Calculated properties

Task: estimate the PBEsol result for eitelite Na2MgC2O6 (at 7.5 GPa).
Answer: effective mass of electrons 1.24 mₑ

Task: estimate the PBEsol result for trigonal HfSi5C6 (space group P3m1, trigonal) (remark: doubtful).
Answer: effective mass of electrons 1.08 mₑ

Q: What does revTPSS give for hexagonal Lu2GaAlO6 (space group P-6m2, hexagonal)?
A: The effective mass of electrons is 0.38 mₑ.

Q: What does WC give for monoclinic Ga3AlP3As (space group Cm, monoclinic) (+3% uniaxial strain along [010], other dimensions held) (remark: doubtful)?
A: The effective mass of electrons is 0.10 mₑ.